Calculated properties

At the r2SCAN+rVV10 with HSE06 band edges level, a rhombohedral InSe(0001)/HfS2(0001) heterostructure shows a valence band offset (film relative to the substrate) of 1.06 eV and a conduction band offset (film relative to the substrate) of 0.335 eV. At the r2SCAN+rVV10 level, a Re(10-11)/ZnO(11-20) junction (remark: this method failed a lab check: work of separation) shows a work of interfacial separation of 2.57 J/m2. At the r2SCAN+rVV10 level, a Pd(111)/Nb2O5(110) stack shows an interface spacing of 2.00 Å. According to r2SCAN with HSE06 band edges, a film of Sc5Si3 on Si(110) has an electron injection barrier of 0.206 eV and a hole injection barrier of 0.913 eV. At the r2SCAN+rVV10 with HSE06 band edges level, an InGaO3(0001)/LaFeO3(110) heterostructure shows a valence band offset (film relative to the substrate) of -2.03 eV and a conduction band offset (film relative to the substrate) of -2.39 eV. At the r2SCAN+rVV10 level, Fm-3m CaF2(111) on C2/c YNbO4(22-1) shows a work of interfacial separation of 1.29 J/m2, a shortest distance across the interface of 2.17 Å and an interfacial dipole energy of 0.00964 eV. At the r2SCAN+rVV10 level, a K2Pt(111)/MgPSe3(0001) junction shows a work of interfacial separation of 0.243 J/m2, a shortest distance across the interface of 3.28 Å and an interfacial dipole energy of -0.911 eV. At the r2SCAN+rVV10 with HSE06 band edges level, Pa-3 ZnSe2(100) on Fm-3m KCl(100) shows a valence band offset (film relative to the substrate) of 2.35 eV and a conduction band offset (film relative to the substrate) of -2.59 eV. At the r2SCAN+rVV10 with HSE06 band edges level, BiAlO3(11-20) covered by RuAl(110) (remark: this method failed a lab check: a barrier's change between two metals on one substrate) shows an electron injection barrier of 1.13 eV and a hole injection barrier of 2.55 eV. According to r2SCAN with hybrid band edges, an a-Al0.8Ga0.2O1.5/GaN gate stack (remark: a learned potential made the glass; this method failed a lab check: barrier for electrons) has a conduction band offset (insulator relative to the semiconductor) of 2.12 eV. At the r2SCAN+rVV10 with HSE06 band edges level, a MgO(100)/IrP3(100) heterostructure shows a valence band offset (film relative to the substrate) of -1.65 eV and a conduction band offset (film relative to the substrate) of 4.34 eV. According to HSE06 + SOC, the InAlP (56.25% In)/InGaP (75% In) interface, (001) orientation, at the in-plane lattice constant of In0.75Ga0.25P has a conduction band offset (second layer relative to the first layer) of -0.311 eV, a valence band offset (first layer relative to the second layer) of -0.176 eV, a theoretical band gap of the first layer of 2.05 eV and a theoretical band gap of the second layer of 1.57 eV. At the r2SCAN level, an Ag electrode on a-HfSiO4 (remark: a learned potential made the glass) shows a metal work function after separation from the dielectric of 4.00 eV and an unrelaxed work of separation of 0.303 J/m2. According to r2SCAN+rVV10, a Nb(110)/HfS2(0001) junction (remark: this method failed a lab check: work of separation) has a work of interfacial separation of 1.92 J/m2. According to r2SCAN+rVV10 with HSE06 band edges, Fm-3m Cu(110) on F-43m AlSb(110) (remark: this method failed a lab check: a barrier's change between two metals on one substrate) has an electron injection barrier of 0.879 eV and a hole injection barrier of 0.675 eV. Experimentally, Cu on AlSb has a Schottky barrier for holes of 0.44 eV (p-type). According to r2SCAN+rVV10, a Sm2O2Se(01-11)/trigonal Si3N4(10-10) junction has a work of interfacial separation of 1.38 J/m2, a shortest distance across the interface of 1.65 Å and an interfacial dipole energy of -1.22 eV.